DFT results

## gas-phase dissociative electron attachment e⁻ + TiF(NMe2) → Ti(NMe2)⁻ + F
PBE0-D3(BJ)//ωB97X-D3(BJ) results
remark: not checked against measurements
minimum energy thermochemically required for the reaction at 0 K: 5.81 eV

## amorphous indium gallium zinc oxide with an atomic ratio of In:Ga:Zn = 1:2:1, O atom (bonded to 1 In, 1 Ga and 2 Zn; 3.14 Å from the defect) at interstitial H (charge -1; as a hydroxyl; nearest metals Ga at 2.5 Å, Ga at 2.6 Å, Ga at 2.6 Å, Ga at 2.6 Å and In at 2.6 Å)
r2SCAN meta-GGA results
remark: such values missed their lab check; a learned potential made the glass; metals trap two of the electrons, and in HSE06 such forms are almost never as stable as charge +1
¹⁷O quadrupole coupling constant (C_Q): -2.37 MHz
asymmetry parameter of the nuclear quadrupole interaction: 0.41

## SiBrI3 adsorbed on Si-terminated Mo3Si(110)
optB88-vdW//rev-vdW-DF2 results
remark: the same calculation in rev-vdW-DF2 missed its lab check
ΔE_ads (negative for stable adsorption): -2.49 eV
formation energy relative to HBr(g), SiH4(g), HI(g) and H2(g): -5.31 eV

## Mn on Ti sites of the (011) twin boundary in the C54 polymorph of TiSi2, 3.53 nm⁻² solute, setting a < b < c
PBEsol + Landauer transport results
remark: the same calculation in r2SCAN missed its lab check on pure metals' clean boundaries; the solute hardly binds there; the solute's site lies off the boundary plane; what a magnetic solute adds depends strongly on the functional; the functionals differ on the solute's moment; may not be converged; its magnetic state is unsure
additional specific resistance due to the solute: 1.37 fΩ m²
ASR (area-specific resistance): 2.15 fΩ m²
average probability of electron reflection: 56.8 %
Landauer conductance divided by cross-sectional area: 0.2638 ×10¹⁵ S/m²

## a-In-Zn-O (cation ratio In:Zn = 5:1), O atom (bonded to 3 In and 1 Zn; 3.19 Å from the defect) at interstitial H (charge -1; as a hydroxyl; nearest metals Zn at 2.1 Å, In at 2.5 Å, In at 2.5 Å, In at 2.6 Å and In at 3.2 Å)
LAK on r2SCAN geometries results
remark: such values missed their lab check; a learned potential made the glass; it may ionize in a larger cell; metals trap two of the electrons, and in HSE06 such forms are almost never as stable as charge +1
¹⁷O quadrupole coupling constant (C_Q): -1.79 MHz

## Mo(110) (clean surface), reaction [C5H14NSi]* + Mo(MeCp)(CO)2(NO) → MeCp* + [C5H14NSi]Mo(CO)2(NO)* (Mo(MeCp)(CO)2(NO) = dicarbonyl(methylcyclopentadienyl)(nitrosyl)molybdenum) at a full inhibitor layer of (dimethylamino)trimethylsilane (bound by SiMe3(NMe2) → SiC5H14N* + ½ H2; 2.0 per nm²), cell footprint 1.54 nm², gas pressure set to 10 Pa
transition-state theory on rev-vdW-DF2//r2SCAN+rVV10 results
remark: not checked against measurements; from a constrained structure, not a true saddle; with estimated vibrations
decadic logarithm of the rate coefficient in s⁻¹ for reaction out of the adsorbed state at 250 °C: -11.7

## bare TiN(100), reaction SiMe3Cl → C3H8ClSi* + H* (by C-H scission, with the H going to the surface's N; SiMe3Cl = chlorotrimethylsilane), 1.16 nm² cell
rev-vdW-DF2//r2SCAN+rVV10 results
remark: not checked against measurements; its electronic state is in doubt
energy of the adsorbed products relative to the separated reactants: 0.26 eV

## interstitial O near the interfaces of ZrO2 over SiO2 on Si(001), 3.2 Å into the amorphous ZrO2 from interface 3, the second interface of SiO2 with ZrO2, bonded to 3 Zr at charge -2, Fermi level at the VBM of Si, against O2 molecules
r2SCAN meta-GGA results
remark: one site in one model; not converged with the cell's size; not checked against measurements
formation energy, charge state -2: -3.56 eV

## amorphous MoO3 with 4.1 OH per nm² (a model of molybdenum's native oxide), reaction O-H* + Hf(NMe2)4 → O-Hf(NMe2)3* + HNMe2 (Hf(NMe2)4 = tetrakis(dimethylamido)hafnium) at a full inhibitor layer of butanethiol (bound by BuSH + OH* → C4H9S* + H2O; 4.1 per nm²), less one molecule per cell,, 1.46 nm² cell, gas at 10 Pa
transition-state theory on r2SCAN+rVV10 results
remark: not checked against measurements; an upper limit; one patch of a glass that a learned potential made; with estimated vibrations
log10(net TOF / s⁻¹) at 150 °C, without competing reactions: 4.1
log10(net TOF / s⁻¹) at 250 °C, without competing reactions: 4.1
log10(net TOF / s⁻¹) at 350 °C, without competing reactions: 4.0

## amorphous In2O3, In atom (bonded to 5 O; to 6 O without the defect; 2.06 Å from the defect) at an O vacancy (charge +2; the missing O was bonded to 3 In; nearest metals In at 2.1 Å, In at 2.1 Å, In at 2.3 Å, In at 3.5 Å and In at 3.6 Å)
r2SCAN meta-GGA results
remark: not checked against measurements; a learned potential made the glass; includes a lasting rearrangement of the glass; without the cell's charged background, about 0.2 eV higher per unit of positive charge; with the core hole its sign may differ
initial-state chemical shift of the In 1s binding energy from its mean in the defect-free film: 0.13 eV
initial-state chemical shift of the In 1s XPS binding energy from the same atom's defect-free value: 0.40 eV

## [ScF6]3- in aqueous media, S = 0 state in an octahedral environment
ωB97M-V/SMD//B3LYP-D4 with 12 explicit outer waters results
summed IAO partial charge of the outer waters: -0.68 e

## Ta(CH3O)5 on CH3-covered, Al-terminated Al3Ta(110) (CH3 coverage 7.5 nm⁻²), 1.86 nm² of surface per periodic cell
rev-vdW-DF2 results
remark: this method missed its lab check on clean surfaces
ΔE_ads (negative for stable adsorption): -0.58 eV

## 4H-SiC, substitutional Ni impurity at the C site, 4H structure, k site of the C sublattice, charge state 0, n_def = 1e20 cm⁻³
HSE06 (partly with r2SCAN force constants) + T-matrix and Boltzmann transport results
remark: the same calculation in r2SCAN missed its lab check; from a small supercell, whose images affect the defect strongly
lattice thermal conductivity perpendicular to the c axis at 300 K: 123 W m-1 K-1
c-axis lattice thermal conductivity κL at 300 K: 114 W m-1 K-1

## amorphous indium gallium zinc oxide with an atomic ratio of In:Ga:Zn = 4:1:1, O atom (bonded to 3 In; 2.76 Å from the defect) at an O vacancy holding one H (charge -1; as H on metal; the missing O was bonded to 3 In and 1 Ga; nearest metals In at 2.2 Å, In at 2.2 Å, Ga at 2.6 Å, In at 2.9 Å and In at 3.0 Å)
LAK on r2SCAN geometries results
remark: such values missed their lab check; a learned potential made the glass; metals trap two of the electrons, and in HSE06 such forms are almost never as stable as charge +1; includes a lasting rearrangement of the glass
¹⁷O quadrupole coupling constant (C_Q): 3.53 MHz

## otherwise hydrogen-terminated Si(110) surface, band of the antisymmetric C-H stretch of CH3 bonded to Si (2 modes per cell) at the reacting site before the step SiH2CH3* → SiH* + CH4(g) (at two bonded surface atoms (Si-SiH2CH3 and Si-H)), cell covering 1.3 square nanometres
rev-vdW-DF2 results
ω_harm (intensity-weighted mean): 3021 1/cm

## gas-phase dissociative ionization e⁻ + EtPO3H2 → CH3CH2P(O)OH + OH⁺ + 2 e⁻, parent molecule: ethylphosphonic acid
PBE0-D3(BJ)//ωB97X-D3(BJ) results
remark: not checked against measurements
minimum energy thermochemically required for the reaction at 0 K: 17.88 eV

## Mg-Nb co-doped wurtzite GaN with 33.3% Mg and 16.7% Nb on the cation sites, zero pressure, one Ga24Mg16Nb8N48 SQS
DFT (PBEsol) results
remark: not checked against measurements
clamped static relative permittivity perpendicular to the c axis: 11.93
εzz (static, z ∥ c) at constant strain: 14.45

## the gas-phase dissociative ionization e⁻ + MoH(CO) → Mo(CO)⁺ + H + 2 e⁻
CCSD(T)//ωB97X-D3(BJ) results
remark: not checked against measurements
minimum energy thermochemically required for the reaction at 0 K: 9.14 eV

## CdTi2 in I4/mmm, tetragonal, relaxed using the r2SCAN functional
r2SCAN meta-GGA results
⟨vF⟩: 4.26 ×10⁵ m/s

## free pair of neutral germanium and arsenic atoms, lowest electronic state found, interaction energy divided by the bare nuclear Coulomb repulsion
scalar-relativistic r2SCAN results
remark: not checked against measurements
screening function Φ(R = 1.2 Å): 0.00335
screening function Φ(R = 1.3 Å): 0.00225
screening function Φ(R = 1.4 Å): 0.00144
screening function Φ(R = 1.5 Å): 0.000838
screening function Φ(R = 1.6 Å): 0.000401
screening function Φ(R = 1.8 Å): -0.000131

## ZB GaAs, substitutional Si impurity at the Ga site neighboring a missing As atom, q = 0
r2SCAN meta-GGA results
remark: such values missed their lab check, which had only other elements; one k-point can split like atoms by about 0.3 eV
Ga 2p binding-energy shift from the defect-free crystal in the initial-state approximation (average of 2 atoms 2.6 Å from the defect center): 0.34 eV
initial-state Ga 2p BE shift vs. pristine bulk (one atom, 3.3 Å from defect center): 0.68 eV
Ga 2p binding-energy shift from the defect-free crystal in the initial-state approximation (average of 2 atoms 4.1 Å from the defect center): 0.00 eV
initial-state Ga 2p core-level binding-energy shift relative to the perfect crystal (single atom 4.2 Å from the defect center, lower value of the 2 inequivalent sites at that distance): -0.03 eV
mean Ga 2p BE shift vs. defect-free bulk in the initial-state approximation (2 atoms 4.2 Å from the defect centre, higher-valued of 2 groups at this distance): 0.08 eV
initial-state Ga 2p BE shift vs. pristine bulk (one atom, 5.1 Å from defect center): -0.21 eV

## a-InGaZnO4 at a low density of 5.53 g/cm³, O atom (bonded to 2 In and 1 Zn; to 3 In and 1 Zn without the defect; 2.26 Å from the defect) at an O vacancy (charge 0; the missing O was bonded to 3 In and 1 Ga; nearest metals In at 2.2 Å, Ga at 2.2 Å, In at 2.4 Å, In at 2.8 Å and In at 3.0 Å)
r2SCAN meta-GGA results
remark: such values missed their lab check; a learned potential made the glass; the sign means little, as η is near 1
¹⁷O quadrupole coupling constant (C_Q): 4.42 MHz
asymmetry parameter of the nuclear quadrupole interaction: 0.94

## Ni2Hf3Si3 in Cmcm, orthorhombic, r²SCAN geometry, a < b < c setting
LAK + Boltzmann transport with a constant mean free path results
remark: the same calculation in r2SCAN missed its lab check
apparent carrier concentration from the magnitude of the mean Hall coefficient at 295 K: 2.48 ×10²² cm⁻³
Hall mobility per nanometre of carrier mean free path (T = 295 K): 1.37 cm2/V·s

## interstitial B in the subsurface of Al-terminated θ-CuAl2(001), 1.4 × 10¹⁴ B atoms/cm², most stable position down to a depth of 2.15 Å
RPBE on rescaled rev-vdW-DF2 geometries results
remark: the same calculation in rev-vdW-DF2 missed its lab check on pure metals
boron absorption energy (gas reference: BH3 minus 3/2 H2, negative for exothermic uptake): 0.53 eV
energy with respect to surface-adsorbed B: 0.49 eV

## rhombohedral TiBaO3 in R3m, rhombohedral, Cu at an interstitial site, each chemical potential set to the energy per atom of the pure element
rev-vdW-DF2 with HSE06 band edges results
remark: a lower state may be missing; not checked against measurements
formation energy for EF in the middle of the band gap: 3.08 eV
favored charge state for the Fermi level at the gap center: 2 e

## tetragonal PbTiO3 in P4mm, interstitial H
DD-RSH-CAM results
remark: a lower state may be missing; this method missed its lab check on levels
no-phonon line energy for hole trapping by the defect in charge state 0: 2.80 eV
lattice relaxation energy for hole capture by the 0 charge state: 1.14 eV
average phonon energy for hole capture in charge state 0: 79 meV
Huang–Rhys factor (lower bound) for hole capture in the 0 charge state: 14.4
classical barrier for nonradiative hole capture in charge state 0: 0.60 eV
photoluminescence peak energy for radiative recombination of a valence-band hole with the defect in charge state 0: 1.66 eV

## W(110) (clean surface), trimethylaluminium adsorbed on a full inhibitor layer of butanethiol (bound by BuSH → C4H9* + S* + ½ H2; 2.7 per nm²), less one molecule per cell,, cell footprint 1.48 nm²
transition-state theory on rev-vdW-DF2//r2SCAN+rVV10 results
remark: not checked against measurements; with estimated vibrations
activation energy for molecular desorption from the Arrhenius equation at 250 °C: 1.61 eV
base-10 logarithm of the rate constant for desorption of the intact molecule in s⁻¹ at 150 °C: 0.1
base-10 logarithm of the rate constant for desorption of the intact molecule in s⁻¹ at 250 °C: 3.8
base-10 logarithm of the rate constant for desorption of the intact molecule in s⁻¹ at 350 °C: 6.3

## interstitial hydrogen near the interface between GeO2 and Ge(001), 0.8 Å into the amorphous GeO2 from interface 1, bonded to 1 O at charge +1, bonded to 1 O at charge -1, Fermi level at the VBM of Ge, against H2 molecules
HSE06 hybrid DFT results
remark: one site in one model; includes a wider rearrangement of the stack; the H stays a proton, with its electrons on the stack's own atoms; not checked against measurements
formation energy, charge state -1: 1.22 eV

## single SnSe sheet adopting the SnS crystal structure, at +2% strain along the zigzag axis with the other axis held, in a form with the polar displacement turned along the zigzag axis, on the polar form's lattice
r2SCAN meta-GGA results
remark: not checked against measurements
energy relative to the polar phase: 129.63 meV per 4-atom cell

## ruthenium (10-11) surface with adsorbed CN, 0.93 nm² of surface per periodic cell
RPBE//rev-vdW-DF2 results
adlayer energy of formation normalized per adsorbate, 1.1 adsorbates per nm², reference gases CH4, NH3 and H2: 1.79 eV
adlayer energy of formation normalized per adsorbate, 2.2 adsorbates per nm², reference gases CH4, NH3 and H2: 1.80 eV
adlayer energy of formation normalized per adsorbate, 3.2 adsorbates per nm², reference gases CH4, NH3 and H2: 1.85 eV
adlayer energy of formation normalized per adsorbate, 4.3 adsorbates per nm², reference gases CH4, NH3 and H2: 1.97 eV
adlayer energy of formation normalized per adsorbate, 5.4 adsorbates per nm², reference gases CH4, NH3 and H2: 2.16 eV
adlayer energy of formation normalized per adsorbate, 7.6 adsorbates per nm², reference gases CH4, NH3 and H2: 2.44 eV

## NaCl-type ZrAs, relaxed using the r2SCAN functional
PBEsol + Boltzmann transport with a constant relaxation time results
remark: the same calculation in r2SCAN missed its lab check on Hall coefficients for a constant mean free path; the lattice has imaginary phonons at 295 K in one or more functionals
ordinary low-field Hall coefficient RH at 295 K (negative for electrons): -1.95 ×10⁻¹⁰ m³/C

## the aqueous cleavage of the Si-Si bond of SiH-Si at a corner of a ten-atom cage cut from silicon and capped with H, as on a (111) face (a cluster model of silicon) by HF2⁻, 3 further explicit waters, etchant at 1 mol/L, associative path
PBE0-D3(BJ)/SMD//B3LYP-D4 results
remark: this method missed its lab check; a lower path may exist
activation free energy at 25 °C (largest rise from the reactants or any earlier minimum): 128.3 kJ mol⁻¹
log₁₀(k_TST/s⁻¹) per bond (25 °C, [etchant] = 1 M): -9.7